| Formula | Space group | System | Method | Remark | Result |
|---|---|---|---|---|---|
| amorphous Ga-Zn oxide (Ga:Zn = 5:1) | - | O atom (of those within 4 Å) whose 1s level changes most at an O vacancy (charge +2) | LAK ΔSCF on r2SCAN geometries | not checked against measurements; a learned potential made the glass; without the cell's charged background, about 0.2 eV higher per unit of positive charge; some sites include a lasting rearrangement of the glass | avg. ΔBE(O 1s) (35 sites, vs. mean O BE of the defect-free film) 0.51 eV; O 1s core-level binding energy shift relative to the O average in the defect-free film (minimum over 35 sites) -0.57 eV; O 1s core-level binding energy shift relative to the O average in the defect-free film (maximum over 35 sites) 1.68 eV; O 1s core-level binding energy shift relative to the O average in the defect-free film, averaged over the 6 sites bonded to 2 Ga and 1 Zn 0.07 eV; average O 1s chemical shift for oxygen bonded to 3 Ga (20 sites, relative to the mean oxygen binding energy in the defect-free film) 0.75 eV; O 1s core-level binding energy shift relative to the O average in the defect-free film, averaged over the 5 sites bonded to 3 Ga and 1 Zn 0.31 eV |
| reaction Ni(CH3C(CH2)CH3)Cl* → NiCl* + CH3C(CH2)CH3* on Al-terminated Ni2Al3(10-11) | - | - | optB88-vdW//rev-vdW-DF2 | the same calculation in rev-vdW-DF2 missed its lab check | Ea from the adsorbed reactant 0.62 eV |
| reaction MoCp2* + H* → Mo(Cp)* + CpH* on Mo(111) | - | - | harmonic transition-state theory on optB88-vdW//rev-vdW-DF2 | the same calculation in rev-vdW-DF2 missed its lab check on barriers; an adsorbate's ring lies on the surface, and has nearly left its metal; the saddle is only one stage's, and another may be higher; DFT didn't follow the whole path | base-10 logarithm of the per-site forward rate constant in s⁻¹ at 200 °C and unit coverages -2.4; base-10 logarithm of the per-site forward rate constant in s⁻¹ at 300 °C and unit coverages 0.3; base-10 logarithm of the per-site forward rate constant in s⁻¹ at 400 °C and unit coverages 2.1 |
| carbon (C) | Fd-3m, No. 227 | magnesium at a substitutional site adjacent to magnesium at a substitutional site, charge -2, atom: Mg with 6 C at 1.94 to 2.29 Å and 1 Mg at 2.12 Å, part of the defect | r2SCAN ΔSCF | such values missed their lab check, which had only other elements; one k-point can split like atoms by about 0.3 eV; the frozen core may make Mg's shifts 10 to 20% too large | Mg 2p XPS chemical shift vs. Mg on the C site (q = -2) 1.17 eV; initial-state term of ΔEB(Mg 2p) (reference: Mg on the C site, defect charge -2) 1.03 eV; final-state relaxation contribution to the Mg 2p BE shift (reference: Mg on the C sublattice at charge -2) 0.14 eV |
| monoclinic HfO2 | P21/c | C on O's site next to Ti on Hf's site, charge -2, on the O site with 4 Hf at 2.14 to 2.25 Å, atom: Hf with 6 O at 2.06 to 2.27 Å and 1 C at 2.17 Å, 2.2 Å from the defect | DFT-r2SCAN | - | QTAIM atomic charge of Hf in the ground state 2.52 e; change in Hf Bader charge relative to the perfect crystal -0.13 e |
| amorphous Ga-Zn-O with Ga:Zn = 2:1 | - | O atom (neighbours Ga at 1.83 Å (which has 4 O), Ga at 1.85 Å (4 O), Zn at 1.97 Å (4 O); 3.06 Å from the defect) at an O vacancy (charge +2; the missing O was bonded to 3 Ga; nearest metals Ga at 2.7 Å, Ga at 2.7 Å, Ga at 3.3 Å, Zn at 3.3 Å and Ga at 3.3 Å) | HSE06 ΔSCF on r2SCAN geometries | not checked against measurements; a learned potential made the glass; without the cell's charged background, about 0.2 eV higher per unit of positive charge | O 1s chemical shift in binding energy, referenced to the average of all O sites in the defect-free film 0.46 eV |
| third activated complex of the reaction in which H3PO4 splits the gallium–antimony bond of GaCl2(H2O)-SbH2 (a cluster mimicking GaSb) in aqueous solution | - | 3 further explicit waters, etchant at 1 mol/L, a path on which the metal first binds the new group; at this point: Ga-O forms and Ga-Sb breaks | ωB97M-V/SMD//B3LYP-D4 | - | Wiberg bond index of the Ga–Sb bond to the leaving group 0.72; central Ga atomic charge (IAO) 0.78 e; IAO atomic charge on the departing Sb atom 0.70 e; Wiberg bond order of the Ga–O bond being formed 0.09 |
| bare Pt(111) surface | - | ordered monolayer of the phosphonic acid C18H39O3P (R-PO(OH)2 → RPO3* + H2, R = octadecyl), 3.75 molecules/nm², 1 per cell | rev-vdW-DF2 | - | count of tail torsion angles in the gauche state 0 per cell; average number of molecule–surface bonds 3 per molecule; mean molecule–substrate oxygen–platinum bond distance 2.08 Å |
| a-InGaZnO4 (cooling rate 3 K/ps) | - | Zn atom (bonded to 5 O; 2.44 Å from the defect) at interstitial H (charge -1; as a hydroxyl; nearest metals Ga at 2.4 Å, Zn at 2.4 Å, In at 2.5 Å, In at 2.8 Å and Ga at 3.3 Å) | LAK on r2SCAN geometries | such values missed their lab check; a learned potential made the glass; it may ionize in a larger cell; metals trap two of the electrons, and in HSE06 such forms are almost never as stable as charge +1; includes a lasting rearrangement of the glass | ⁶⁷Zn NQCC (C_Q) -19.1 MHz |
| Si3H8* → SiH3SiH2SiH2* + H* on Co/Si-terminated CoSi(100) with 0.6 iPr-dad per nm² | - | 1.56 nm² cell, iPr-dad: 1,4-diisopropyl-1,4-diazabutadiene | rev-vdW-DF2 | not checked against measurements; an adsorbate has partly split; an adsorbed state may be short-lived; it may split as it lands | reaction energy E_rxn, non-interacting separate adsorbates -0.52 eV |
| AlAs:Mg (F-43m, [Mg] = 1.4×10²¹ cm⁻³, 6.25% of the Al sublattice) | - | periodically repeated neutral dopants, lattice constants fixed at the undoped r2SCAN values, no SOC | LAK on r2SCAN geometries | the same calculation in HSE06 missed its lab check | calculated host band gap change from the same number of free holes alone (jellium countercharge, no dopant atoms) 0.042 eV; optical effective mass of the undoped host with the same number of holes in a jellium background 0.598 m0; unscreened plasmon energy of the undoped host at matched hole density in a homogeneous neutralizing background 1.77 eV |
| SiO2(101) (α-cristobalite, 4.9 single silanols/nm²) | - | band of the bend of OH bonded to Si (mixed with the Si-O stretch of OH bonded to Si; the higher in wavenumber of 2 such; one mode per cell) at the reacting site before the step O-HfCl3* + tBuOH → O-HfCl2(OtBu)* + HCl (earlier: HfCl4 binds at O-H and loses Cl as HCl), 1.6 nm² surface cell | r2SCAN+rVV10 | - | contribution of the assigned motion to the band 58 % |
| an adlayer of CN on Al/Cu-terminated η2-CuAl(001) (axes b < c < a) | - | 1.23 nm² cell | RPBE//rev-vdW-DF2 | not checked against measurements; the surface itself rearranges; may be far too high, as forms that rebuild the surface were set aside | mean formation energy per adsorbate at 9.7 per nm², referenced to CH4(g), NH3(g) and H2(g) 3.16 eV |
| diamond-structure Si (Fd-3m) in which Mn replaces 1.56% of the atoms (N_Mn = 7.7×10²⁰ cm⁻³) | - | non-SOC calculation, ordered array of charge-neutral dopants, undoped r2SCAN cell parameters, dopant point group -43m | DFT-r2SCAN | not checked against measurements; the valence band edge is ill-defined | calculated first moment of the majority-spin Mn d-derived in-gap band, measured from the VBM 0.29 eV; calculated E_min(Mn d, majority spin, gap) − E_VBM 0.01 eV; calculated highest energy of the majority-spin Mn d-like gap state above the top of the valence band 0.57 eV; electron filling of the spin-majority Mn d-derived gap level 54 %; manganese share of the majority-spin Mn d band in the band gap 30 % |
| BP:Sn (F-43m, [Sn] = 1.3×10²¹ cm⁻³, 3.12% of the B sublattice) | - | periodically repeated neutral dopants, lattice constants fixed at the undoped r2SCAN values, no SOC | DFT-r2SCAN | the same calculation in HSE06 missed its lab check | Fermi level position with respect to the valence band edge (EF − Ev) 1.545 eV; electron optical mass 0.417 m0; bare free-carrier plasmon energy 2.10 eV |
| alpha-aluminum(III) oxide | R-3c, No. 167 | nickel-for-aluminum substitution, charge 0, spin 1/2, about C1 symmetry, nucleus: Al with 6 O at 1.84 to 1.98 Å, 3.49 Å from the atom with the most spin | PBEsol on HSE06 geometries | the isotropic part lacks core polarization | ²⁷Al isotropic hyperfine coupling constant 4.53 MHz; b(²⁷Al) = (A∥ − A_iso)/2 0.90 MHz |
| rutile titanium(IV) oxide | - | oxygen vacancy defect adjacent to a gallium-for-titanium substitution, charge 0, spin 1/2, about C1 symmetry, nucleus: Ti with 6 O at 1.84 to 2.06 Å, 2.82 Å from the atom with the most spin | DD-PBE0 on HSE06 geometries | hardly checked against measurements for such a metal; the defect's images may have set the spin's place; the orbital term is left out, and may be large | A_dip(⁴⁷Ti) (A∥ = A_iso + 2A_dip) -1.60 MHz |
| clean W(110) surface | - | surface W atom (bonded to 10 W, and to Ga of the adsorbate; level with the adsorbate-free surface's top heavy atom; one of 3 alike) beside the adsorbed product of the step GaMe3 → GaMe2* + Me*, 0.88 nm⁻² coverage | r2SCAN+rVV10 | the product may have lower forms | minimum bond distance r_min(W–W) 2.67 Å; largest bonded W–W distance 3.18 Å; interatomic distance of the W-Ga bond (substrate to adsorbate) 3.01 Å |
| clean Ir(111) surface | - | F atom (bonded to S; F-S 1.57 Å; one of 2 alike) of intact adsorbed SF4, 0.98 nm⁻² coverage | r2SCAN ΔSCF on r2SCAN+rVV10 geometries | not checked against measurements; at best metastable, as a reacted form is lower | EB(F 1s) plus adsorbate-free surface work function, minus EB of F bonded to S in gaseous SF4 (F–S 1.56 Å) -3.10 eV; initial-state part of the F 1s shift (relative to F bonded to S in gaseous SF4, F-S 1.56 Å, after adding the adsorbate-free surface's work function) 0.04 eV; final-state (screening) part of the F 1s shift (relative to F bonded to S in gaseous SF4, F-S 1.56 Å, after adding the adsorbate-free surface's work function) -3.14 eV |
| aqueous [Ge(C6H4NO2)(OH)4]⁻ | - | octahedral, singlet, ligand bound by 1 carboxyl O and 1 ring N; ligand, in any protonation state: picolinate | B3LYP-D4/C-PCM with 12 explicit outer waters | - | Ge–O(ligand carboxyl) bond distance (mean) 1.977 Å; average distance between Ge and the coordinating ring N of the ligand 2.113 Å; d_avg(Ge–OH) 1.875 Å; number of H-bonds donated to outer-shell waters 4; number of HOH···solute hydrogen bonds from the outer waters 8 |
| supported Zn_5 cluster on bare MgO(100) | - | lowest-energy isomer identified, without surface reaction | DFT-PBEsol | the same calculation in r2SCAN+rVV10 missed its lab check; a larger cell may hold a lower, longer shape | per-atom dissociation energy of the supported cluster into isolated adatoms 0.36 eV; E_detach (one atom to an isolated adatom) 0.35 eV; E_f/atom, referenced to the bulk metal 1.03 eV; per-atom atomization energy of the supported cluster, to free atoms and the bare surface 0.55 eV; energy cost of dividing into two surface-bound clusters with 3 and 2 atoms 1.00 eV |
| Si(111) with singly terminated top-layer atoms (5.2 per nm² carrying I instead of H, any others keeping H) | - | recoil ejection of I from the surface, outermost I coordinated to 1 Si of the surface, kicked straight out along the normal, lateral cell area 1.15 nm², 0 K | r2SCAN molecular dynamics | this method missed its lab check on differences between elements' cohesive energies; from the kinematics of one elastic head-on hit from behind, so not a sputtering threshold | minimum He ion energy needed to transfer the threshold recoil energy 30.6 eV; minimum Ne ion energy needed to transfer the threshold recoil energy 7.66 eV; minimum Ar ion energy needed to transfer the threshold recoil energy 4.98 eV; minimum Kr ion energy needed to transfer the threshold recoil energy 3.79 eV; minimum Xe ion energy needed to transfer the threshold recoil energy 3.63 eV; incident e⁻ energy at the onset of ejection by direct momentum transfer 179 keV |
| initially clean Al(100) after adsorption of 6.3 Br atoms per nm² | - | reaction 1/2 Br2(g) → Br(surface), 1.27 nm² supercell | rev-vdW-DF2//r2SCAN+rVV10 | r2SCAN+rVV10 missed its lab check; a rebuilt layer, which a real surface needn't reach | mean energy of reaction for building up this coverage from zero -1.90 eV; average reaction energy from 3.1 per nm² to this coverage -1.95 eV |
| reaction Ru(Me-amd)2(CO)2* → Ru(CH3NC(CH3)NCH2)(Me-amd)(CO)2* + H* on Al-terminated RuAl(100) precovered with 13.6 H per nm² | - | 1.61 nm² cell, Me-amd: N,N'-dimethylacetamidinate | harmonic transition-state theory on r2SCAN+rVV10//rev-vdW-DF2 | the same calculation in rev-vdW-DF2 missed its lab check on clean surfaces' barriers; may be too fast, as any rise to the separated fragments isn't counted | log10 of the forward rate constant in s⁻¹ at 200 °C 2.5; log10 of the forward rate constant in s⁻¹ at 300 °C 4.0; log10 of the forward rate constant in s⁻¹ at 400 °C 5.1; common logarithm of the reaction probability per surface collision from the gas phase at 300 °C, layer blocking not included 0.0 |
| bixbyite diindium trioxide | - | nitrogen-for-oxygen substitution adjacent to a germanium-for-indium substitution, charge +3, C1 symmetry, local vibrational mode: the 2nd highest of 2, mainly a stretch of Ge-N | HSE06 at r2SCAN's lattice | its lab check passed, but had no case like this | mode frequency (harmonic) 696 cm-1 |
| amorphous In-Zn-O with In:Zn = 1:2 | - | O atom (bonded to 4 Zn; 2.95 Å from the defect) at interstitial H (charge -1; as a hydroxyl; nearest metals Zn at 2.2 Å, Zn at 2.4 Å, Zn at 2.5 Å, Zn at 2.5 Å and Zn at 2.6 Å) | DFT-r2SCAN | such values missed their lab check; a learned potential made the glass; it may ionize in a larger cell; metals trap two of the electrons, and in HSE06 such forms are almost never as stable as charge +1; includes a lasting rearrangement of the glass | ¹⁷O NMR quadrupolar coupling parameter C_Q -2.51 MHz; electric-field-gradient (EFG) asymmetry η 0.56 |
| bare Co(0001) surface | - | ordered monolayer of the thiol C6H5F9S (R-SH → RS* + ½ H2, R = 1H,1H,2H,2H-perfluorohexyl) | r2SCAN+rVV10 on rev-vdW-DF2 geometries | this kind of calculation missed its lab check | most stable coverage by energy per molecule (among 2.72, 3.17 and 3.81) 3.81 molecules/nm² |
| amorphous In-Ga-O with In:Ga = 2:1 | - | O atom (bonded to 4 In; 3.28 Å from the defect) at interstitial H (charge -1; as H on metal; nearest metals In at 1.8 Å, In at 2.0 Å, Ga at 2.4 Å, Ga at 3.3 Å and Ga at 3.6 Å) | LAK on r2SCAN geometries | such values missed their lab check; a learned potential made the glass; usually not the lowest form at this charge | ¹⁷O NMR quadrupolar coupling parameter C_Q 3.19 MHz |
| In-O bond scission in In(OH)2(H2O)-OSi(OH)3 (In silicate cluster model) by H2O2 in water without O-O bond cleavage | - | explicit solvation by 3 further H2O, 1 mol dm⁻³ etchant, mechanism in which the metal first coordinates the new ligand | PBE0-D3(BJ)/SMD//B3LYP-D4 | this method missed its lab check; the change with temperature is unreliable; a structure keeps a stray imaginary mode; the metal has fewer neighbors than in many solids, so may react far more easily than its film; the metal may hold too few waters; ωB97M-V's barriers on metals are below measured ones; forms with a further bridge, which can be much lower, were left out | log10 of the Eyring rate constant per bond (s⁻¹) at 80 °C and 1 M etchant 7.1 |
| monoclinic ZrO2 | P21/c | Sc on Zr's site next to interstitial H, charge -1, spin 1/2, about C1 symmetry, nucleus: O with 4 Zr at 2.16 to 2.28 Å, 3.98 Å from the atom with the most spin | r2SCAN on HSE06 geometries | this charge is never the stable one | net spin within the atom's Voronoi cell 0.022 electrons |
| S-substituted GaAlAs2 (P-4m2, 3.12% of As atoms replaced, dopant density 6.8×10²⁰ cm⁻³) | - | ordered alloy, periodic dopants in charge state q = 0, undoped lattice parameters from r2SCAN, w/o SOC | DFT-r2SCAN | the same calculation in HSE06 missed its lab check | calculated Eg(charged) − Eg(neutral) for the undoped host with as many extra electrons in jellium -0.003 eV |
| 4H-SiC | P63mc | P on C's site next to a vacancy of Si, 4H polytype, charge -3, on the Si site with 4 C at 1.88 to 1.89 Å and the C site with 4 Si at 1.89 Å, atom: C with 3 Si at 1.78 Å, 2.1 Å from the defect | PBEsol ΔSCF on r2SCAN geometries | such values missed their lab check | carbon 1s core-electron binding energy minus its value at the same site in the defect-free lattice -2.79 eV; C 1s core-level shift with respect to the site-averaged pristine bulk value -2.81 eV |